1. Fe$_{3}$Ga$_{2}$GeIr$_{3}$Ti$_{3}$ in Imm2: r²SCAN bulk modulus 198 GPa
2. YCoIn$_{2}$ intermetallic in P2/m: r²SCAN bulk modulus 73 GPa
3. RhGa3 in Cmcm: r²SCAN bulk modulus 114 GPa
4. Ti$_{4}$Ta intermetallic in P-1: r²SCAN bulk modulus 111 GPa
5. NiAs2O6 in P42/mnm: r²SCAN+U bulk modulus 222 GPa
6. cobalt silicide (Co$_{7}$Si) in Fm-3m: r²SCAN bulk modulus 204 GPa
7. calcium selenate (CaSeO$_{4}$) in C2/c: r²SCAN bulk modulus 115 GPa
8. CaFeAl$_{2}$ intermetallic in Cmcm: r²SCAN bulk modulus 54 GPa
9. lithium titanium oxide (LiTiO$_{2}$) in Cm: r²SCAN bulk modulus 134 GPa
10. delafossite LaCuO2 in R-3m: r²SCAN+rVV10 bulk modulus 111 GPa; vs measured: bulk modulus 154 GPa (delafossite, rhombohedral, powder, high-pressure XRD)
11. CaCd$_{4}$F$_{5}$H$_{6}$O$_{7}$Tl in Pm: r²SCAN+rVV10 bulk modulus 89 GPa
12. thallium gallium diselenide (TlGaSe$_{2}$) in P4$_{1}$2$_{1}$2: r²SCAN+rVV10 bulk modulus 34 GPa
13. tetragonal tungsten disilicide in I4/mmm: r²SCAN bulk modulus 235 GPa; vs measured: bulk modulus 222 GPa
14. Mn4Ni2Pt2B in P4/mmm: r²SCAN bulk modulus 162 GPa
15. ScVO3 in Pnma: r²SCAN bulk modulus 202 GPa
16. titanium tungsten platinum carbide (Ti$_{2}$W$_{2}$PtC$_{3}$) in P6$_{3}$/mmc: GGA-PBEsol bulk modulus 297 GPa
17. CoFe2In3AlO10 in R3m: r²SCAN+U bulk modulus 186 GPa
18. platinum technetium oxide (Pt$_{2}$TcO$_{6}$) in P-31m: r²SCAN bulk modulus 241 GPa
19. silver titanium fluoride (AgTiF$_{6}$) in P-1: r²SCAN bulk modulus 20 GPa
20. BiCu2O2(PO4) in Pnma: r²SCAN+U bulk modulus 113 GPa
21. cristobalite-type phosphorus oxynitride in I2$_{1}$2$_{1}$2$_{1}$: r²SCAN+rVV10 bulk modulus 60 GPa; vs measured: PON (cristobalite-type, I-42d): bulk modulus 59.8 GPa (single crystal, 298 K, fourth-order Birch-Murnaghan fit to 55 GPa, single-crystal X-ray diffraction)
22. Cu$_{2}$In$_{2}$MnO$_{6}$Zn in Pc: r²SCAN+U bulk modulus 136 GPa
23. vanadium oxide (V$_{7}$O$_{9}$) in R3c: r²SCAN+U bulk modulus 180 GPa
24. Ti3Nb2Fe3Ru2Sb5 in Imm2: GGA-PBEsol bulk modulus 151 GPa